Compound	Space group	Case	Functional	Remark	Result
(31-42) twin boundary in Mg-type Hf	-	-	RPBE	not checked against measurements; may depend on the cell's size; the boundary is a wide layer	work of separation 2.70 J m-2
SiH$_3$SiH$_2$ on Ni-terminated delta-Ni$_2$Si(100) (axes b < a < c)	-	-	rev-vdW-DF2	a bond is so stretched that an adsorbate may be little more than its pieces	net Bader charge of the adsorbate 0.40 e; adsorption-induced work function shift Δφ for a surface area of 1.05 nm² per adsorbate -0.06 eV; highest harmonic vibrational frequency of the adsorbate 2125 1/cm
hexagonal La2O3	P-3m1	Y on La's site, net spin 1 μB at charge +1 and 0 μB at charge 0	HISS	such values missed their lab check	vertical PL energy, conduction band electron captured by the defect at q = +1 3.78 eV
amorphous In-Zn oxide (In:Zn = 1:3)	-	Zn atom (bonded to 4 O; 2.87 Å from the defect) at interstitial H (charge -1; as H on metal; nearest metals Zn at 1.7 Å, Zn at 1.8 Å, In at 2.7 Å, Zn at 2.7 Å and Zn at 2.9 Å)	r2SCAN	such values missed their lab check; a learned potential made the glass; usually not the lowest form at this charge; the sign means little, as η is near 1	C_Q (e²qQ/h) of ⁶⁷Zn -15.6 MHz; quadrupolar asymmetry 0.96
amorphous multicomponent oxide with In, Ga and Zn cations in a mole ratio of 4:1:1	-	O atom (bonded to 3 In and 1 Zn; 3.67 Å from the defect) at an O vacancy (charge +2; the missing O was bonded to 2 In, 1 Ga and 1 Zn; nearest metals Ga at 2.3 Å, In at 2.3 Å, In at 2.5 Å, Zn at 2.7 Å and In at 3.6 Å)	r2SCAN	not checked against measurements; a learned potential made the glass; includes a lasting rearrangement of the glass; without the cell's charged background, about 0.2 eV higher per unit of positive charge; with the core hole its sign may differ	initial-state O 1s core-level shift (CLS) from the mean O binding energy in the defect-free film 0.34 eV; initial-state ΔBE(O 1s) vs. the same atom without the defect 0.22 eV
thermal ALD of IrSi on Si-terminated IrSi(011) (axes b < a < c) from Ir(EtCp)(cod), then Si2Cl6, then H2	-	doses: 10 Pa for 2 s then 100 Pa for 10 s then 100 Pa for 10 s, with 5 s purges, cod: 1,5-cyclooctadiene	a mean-field microkinetic model on RPBE//rev-vdW-DF2 (worse than guessing on published processes)	this model missed its lab check; growth from the precursor alone may be false; the model has no sink for the precursor's carbon, so any that stays limits growth; no growth of IrSi; that may be false, as this functional puts deposition too far uphill	net Ir growth per cycle at 100 °C 0.00 atoms/nm²; net Si growth per cycle at 100 °C 0.00 atoms/nm²; net Ir growth per cycle at 200 °C 0.00 atoms/nm²; net Si growth per cycle at 200 °C 0.00 atoms/nm²; net Ir growth per cycle at 300 °C 0.00 atoms/nm²; net Si growth per cycle at 300 °C 0.00 atoms/nm²
clean monoclinic ZrO$_2$(-111) surface	-	surface Zr atom (bonded to 6 O, and to O of the adsorbate; 1.3 Å below the adsorbate-free surface's top heavy atom; one of 2 alike) beside reacted HCOOH (split into CHO2 (on Zr) and H (on O)), areal coverage of 0.75 per square nanometer	PBEsol ΔSCF on r²SCAN+rVV10 geometries	its lab check passed, but had no case like this; other products may be lower; less sure for a transition metal in a compound	zirconium 3d5/2 core-electron binding energy shift (ΔCEBE) from the same level in the substrate 0.07 eV
gas-phase reaction SiH3CH2CHCH2 → CH3CHCH2 + SiH2	-	-	r²SCAN+rVV10//PBE0-D3(BJ)	the same calculation in ωB97M-V missed its lab check on main-group barriers	ΔH‡ at 298 K for one step 260.9 kJ mol⁻¹
tetragonal (P42/nmc) Hf0.25Zr0.75O2 with Ge on 3.12% of the cation sites	-	stress-free, one quasi-random Zr24Hf7GeO64 cell	PBEsol	not checked against measurements	orientationally averaged ε$_∞$ 5.47
gaseous GeH2(NH2)⁻	-	singlet, anion of: amidodihydridogermanium	ωB97X-D3(BJ)	-	zero-point vibrational energy 1.036 eV; lowest harmonic frequency 232 1/cm; largest harmonic wavenumber 3593 1/cm
the gas-phase dissociative ionization e⁻ + Si(NEtMe)(OMe)2 → Si(OMe)2 + NEtMe⁺ (rearranged) + 2 e⁻	-	-	r²SCAN-D4//ωB97X-D3(BJ)	not checked against measurements	0 K thermochemical threshold energy 7.34 eV
aqueous cleavage of the Si-Ge bond of Si(OSiH3)2(GeH3)-GeH3 (a cluster model of SiGe under its native oxide) by water	-	+3 explicit H2O, pure H2O, direct, no adduct	PBE0-D3(BJ)/SMD//B3LYP-D4	this method missed its lab check; ωB97M-V's barriers for Ge and SiGe are far above those from measured etch rates	ΔG‡(25 °C, largest rise from reactants or any earlier minimum) 76.8 kJ mol⁻¹; log10 of the Eyring rate constant per bond (s⁻¹) in pure water at 25 °C -0.7
O$_2$* dissociation to 2 O* on Si-terminated tetragonal MoSi$_2$(112) in the presence of preadsorbed oxygen (12.1 atoms/nm²)	-	periodic surface cell of 1.24 square nanometres	optB88-vdW//rev-vdW-DF2	the same calculation in rev-vdW-DF2 missed its lab check on clean surfaces' barriers; the surface itself rearranges; it may split as it lands; the layer has a lower arrangement that the search missed; the layer rearranges into a higher form than its reference, and a lower one may exist; may include a further rebuilding of the surface; the path may rise further; only an estimate, as no saddle converged	E$_a$ from the adsorbed reactant 0.93 eV
InP	-	defect pair of a substitutional oxygen impurity at the phosphorus site and phosphorus on the indium site (O$_{P}$–P$_{In}$), lowest-energy structure taken separately for each charge	r2SCAN	-	relaxation volume for q = +1, E$_F$ at the VBM -26.1 Å³; relaxation volume in charge state +1 with the Fermi level at the conduction band minimum -12.4 Å³; linear strain dependence of the formation energy under in-plane biaxial tension on (001), defect charge +1, Fermi level pinned at the valence band edge 101 meV/%; strain derivative of the defect formation energy for uniaxial stress along [110] (tensile strain positive), charge state +1, E$_F$ at the VBM, minimum over defect orientations -16 meV/%; upper limit over orientations of the formation energy vs. tensile strain slope, uniaxial stress along [110], charge +1, Fermi energy at the valence band edge 116 meV/%
stepped Ir(211) slab with one Mo-for-Ir substitution in its topmost atomic plane	-	-	r²SCAN+rVV10 on rescaled rev-vdW-DF2 geometries	the same calculation in rev-vdW-DF2 missed its lab check on pure metals	substitution energy of Mo for Ir relative to bulk Mo and bulk Ir -0.60 eV; energy of segregation from the corresponding site 4.6 Å deep to this site (negative if favorable) 0.53 eV
Sc/Ta co-substituted Pca2₁ HfO$_2$ (Sc on 3.12% of cation sites, Ta on 3.12% of cation sites)	-	stress-free cell, one SQS of composition Hf$_{30}$ScTaO$_{64}$, uniform +P to -P reversal, polar ↔ spacer layers	r2SCAN	not checked against measurements	ferroelectric switching barrier 58.7 meV per formula unit; energy difference between the reversed and initial states at fixed dopant positions -0.2 meV per formula unit; c-axis spontaneous polarization, half the polarization change on switching 52.1 μC cm⁻²
amorphous multicomponent oxide with In, Ga and Zn cations in a mole ratio of 5:1:3	-	O atom (bonded to 3 In and 1 Zn; 3.02 Å from the defect) at an O vacancy (charge 0; the missing O was bonded to 4 In; nearest metals In at 1.7 Å, In at 1.9 Å, In at 2.1 Å, In at 2.6 Å and Zn at 3.2 Å)	LAK on r²SCAN geometries	such values missed their lab check; a learned potential made the glass; it may ionize in a larger cell	¹⁷O quadrupole coupling constant (C_Q) 2.59 MHz
Be:ZrO$_2$ in the antipolar Pbca phase, 6.25 cation% Be, with compensating V_O on 3.12% of O sites	-	no applied stress, one SQS realization with cell contents Zr$_{30}$Be$_2$O$_{62}$	HSE06 on r²SCAN+rVV10 geometries	not checked against measurements	calculated bandgap (counting any defect levels) 5.2 eV
InGaZnO$_4$ with an amorphous structure	-	Ga atom (bonded to 4 O; to 5 O without the defect; 3.78 Å from the defect) at an O vacancy holding one H (charge -1; as H on metal; the missing O was bonded to 1 Ga and 2 Zn; nearest metals Ga at 1.8 Å, Zn at 2.1 Å, In at 2.5 Å, Zn at 3.0 Å and Zn at 3.4 Å)	r2SCAN	not checked against measurements; a learned potential made the glass; metals trap two of the electrons, and in HSE06 such forms are almost never as stable as charge +1; includes a lasting rearrangement of the glass; without the cell's charged background, about 0.2 eV higher per unit of positive charge; with the core hole its sign may differ	initial-state Ga 1s core-level shift (CLS) from the mean Ga binding energy in the defect-free film 0.23 eV; initial-state ΔBE(Ga 1s) vs. the same atom without the defect 0.11 eV
NiAl	Pm-3m	pair of oxygen atoms substituting for nickel in off-center positions, CsCl type structure, 108-site supercell, 2.64 Å apart, on lattice sites 2.86 Å apart, sharing no host neighbours, one O beside 1 Ni and 4 Al, one O beside 4 Al	r2SCAN	not checked against measurements; may include binding to the vacancy beside O; the interaction reaches far, so further shells and periodic images may matter	binding energy E$_b$ (positive values indicate an attractive interaction) 1.344 eV
3C-SiC (space group F-43m) doped with 1.8×10²¹ cm⁻³ B occupying 3.7% of the Si sites	-	periodic neutral impurities, r2SCAN lattice of the undoped host, spin-orbit coupling neglected	TASK on r²SCAN geometries	not checked against measurements	band velocity at the Fermi surface normalized to the undoped band's (corrected for the dopant array's band folding) 1; spectral weight of the band crossing E$_F$ after unfolding 95 %; B contribution to the band at the Fermi level 1.9 %; band weight on replaced host atom (undoped, at FS) 1.0 %
HfSiO4	I41/amd	P on Hf's site	r2SCAN	-	nearest-neighbour distance d$_{NN}$ of P (neighbour: O), charge -3 1.83 angstrom; off-center displacement of P (charge state -3) 0.56 angstrom
a-Si$_3$N$_4$ with 4.3 NH$_2$ sites and 4.3 NH sites per nm² of surface	-	surface N atom (bonded to 2 H and Si, and to Al of the adsorbate; 0.9 Å below the adsorbate-free surface's top heavy atom) beside intact adsorbed AlMe3, areal coverage of 0.86 per square nanometer	r²SCAN ΔSCF on r²SCAN+rVV10 geometries	its lab check passed, but had no case like this; one small patch, and a learned potential made the glass; the surface is metastable, as it has a lower form	BE(N 1s) relative to E$_{vac}$ of the surface prior to adsorption (single-line experimental calibration) 403.30 eV; nitrogen 1s core-electron binding energy shift (ΔCEBE) from the same level in the substrate 2.28 eV; N 1s XPS shift due to initial-state effects, measured from the substrate's own peak 1.59 eV; final-state (screening) contribution to the N 1s binding energy shift from the substrate line 0.69 eV
coincidence interface of W(110) with Al-terminated α-Al2O3(0001)	-	11:4 coincidence cell, rotation angle 7.1°, Al$_2$O$_3$ strained by 3% and -3.4%	r2SCAN	this method missed its lab check; an idealized interface; the partner is strained, as a thick film wouldn't be	work of adhesion of the interface 1.47 J m-2; work of separation with each face keeping its interfacial atoms 2.32 J m-2
metal-insulator-metal stack of monoclinic (010) ZrO$_2$ with (001) TiN electrodes and an additional oxygen dose of 5.5 × 10¹⁴ atoms/cm²	-	Ti vacancy (in the electrode's outer plane; nearest its centre are Ti at 1.7 Å, O at 2.0 Å and N at 2.2 Å) in a stack	PBEsol on r²SCAN geometries	atoms' shifts narrowly missed their lab check; one small model of the interface; includes a wider rearrangement of the stack; atoms move off their sites	defect-induced chemical shift of the nitrogen 1s binding energy (initial state, one atom, higher-valued of 2 environments at 2.4 Å from the defect centre) -0.26 eV; initial-state Ti 2p binding energy shift due to the defect, for a single atom 2.8 Å from the defect centre 0.13 eV; initial-state Ti 2p binding energy shift due to the defect, for a single atom 3.0 Å from the defect centre 0.19 eV; defect-induced Ti 2p BE shift without final-state effects (one atom 3.1 Å from the defect center, lower signed value of the 2 site types there) -0.16 eV; defect-induced initial-state Ti 2p binding-energy shift averaged over 3 atoms 3.1 Å from the defect center (higher-valued of 2 site types at that distance) 0.01 eV; initial-state Ti 2p binding energy shift due to the defect, for a single atom 3.2 Å from the defect centre -0.25 eV
corundum-type Ga$_2$O$_3$	-	substitutional zirconium impurity at the gallium site (Zr$_{Ga}$), defect charge +1, conc. 1E20 cm-3, w/o free-carrier scattering, directional avg.	PBEsol (partly with r²SCAN force constants) + T-matrix and Boltzmann transport	the same calculation in r2SCAN missed its lab check on dopants that give free carriers; the defect's scattering is probably a little low	κ$_L$ (300 K, defect IFC perturbation only) 14.3 W/(m K)
pre-reactive complex for gas-phase ligand exchange between Rh(CH$_2$CHCH$_2$)(CO)$_2$ and Si$_2$H$_6$ to form RhH(CO)$_2$ and CH$_2$CHCH$_2$SiH$_2$SiH$_3$	-	multiplicity: singlet	ωB97X-D3(BJ)	-	r(Si–C) for the bond made in the reaction 3.09 angstrom; MBO of the Si–C bond that forms in the reaction 0.12
aqueous cleavage of the Zn-O bond of Zn(OH)(H2O)2-OIn(OH)2(H2O) (a cluster model of an oxide of In, Ga, Zn or Sn, such as IGZO or ITO) by oxalic acid	-	with 3 more explicit water molecules and 1 mol dm⁻³ etchant, entering group attaches to the metal first, not the most favourable route found	ωB97M-V/C-PCM//B3LYP-D4	this method missed its lab check; the vibrations don't confirm a saddle; the metal has fewer neighbors than in many solids, so may react far more easily than its film; the metal may hold too few waters; ωB97M-V's barriers on metals are below measured ones; forms with a further bridge, which can be much lower, were left out	ΔG‡(25 °C, largest rise from reactants or any earlier minimum) 60.6 kJ mol⁻¹
RuHCl⁺ + H + 2e⁻ channel in electron ionization of gaseous RuH$_2$Cl	-	-	PBE0-D3(BJ)//ωB97X-D3(BJ)	not checked against measurements; a species has a lower, rearranged form	0 K thermochemical threshold energy 10.84 eV
amorphous In-Ga oxide (In:Ga = 3:1)	-	In atom (neighbours O at 2.07, 2.13, 2.15, 2.21, 2.27 and 2.43 Å; nearest metal Ga at 2.94 Å; 4.46 Å from the defect) at an O vacancy holding one H (charge 0; as H on metal; the missing O was bonded to 2 In and 1 Ga; nearest metals In at 2.0 Å, In at 2.1 Å, In at 3.4 Å, In at 3.5 Å and In at 3.7 Å)	LAK on r²SCAN geometries	a learned potential made the glass; this form is never the stable one in HSE06	s-orbital spin population in the atom's PAW sphere 0.001 electrons; p spin population ρ$_p$ inside the atom's PAW sphere 0.000 electrons; d-orbital spin population in the atom's PAW sphere 0.001 electrons
clean CuO(111) slab	-	reaction Cu* + WF6(g) → [1 W in Cu's place, with 4 F adsorbed]* + CuF2(g) at a top Cu atom (originally bonded to 3 O), in-plane supercell area: 1.39 nm2	r²SCAN+rVV10	not checked against measurements; r2SCAN+rVV10 distorts this crystal's cell	calculated reaction energy of the conversion reaction 0.57 eV
amorphous multicomponent oxide with In, Ga and Zn cations in a mole ratio of 1:3:6	-	O atom (bonded to 1 Ga and 2 Zn; 3.24 Å from the defect) at an O vacancy (charge +2; the missing O was bonded to 1 In, 2 Ga and 1 Zn; nearest metals Zn at 2.3 Å, In at 2.6 Å, Ga at 2.8 Å, Ga at 2.9 Å and Ga at 3.1 Å)	HSE06 on r²SCAN geometries	such values missed their lab check; a learned potential made the glass	¹⁷O quadrupole coupling constant (C_Q) 4.77 MHz